Simulation summary

| Crystal | Case | Functional | Remark | Result |
|---|---|---|---|---|
| gas-phase reaction Hf(CH3O)3Cp + C6H5OH → Hf(OC6H5)(CH3O)2Cp + CH3OH | second reactant: a molecular model of a phenolic hydroxyl; surface modeled: an oxidised carbon mask, or a resist | PW6B95-D3(BJ)//ωB97X-D3(BJ) | not checked against measurements | heat of reaction ΔH at 298 K -11.9 kJ mol⁻¹ |
| amorphous InGaZnO4 of low density (5.53 g/cm³) | O atom (of a hydroxyl; neighbours In at 2.19 Å (which has 6 O), In at 2.20 Å (6 O), Zn at 2.27 Å (4 O); H at 0.981 Å; 0.98 Å from the defect) at interstitial H (charge +1; as a hydroxyl; nearest metals In at 2.6 Å, In at 2.6 Å, Zn at 2.8 Å, Ga at 3.0 Å and Ga at 3.0 Å) | r²SCAN | not checked against measurements; a learned potential made the glass; without the cell's charged background, about 0.2 eV higher per unit of positive charge; with the core hole its sign may differ | O 1s binding energy shift in the initial-state approximation, relative to the O mean in the pristine film 1.30 eV; defect-induced initial-state shift in the O 1s binding energy of the same atom 1.81 eV |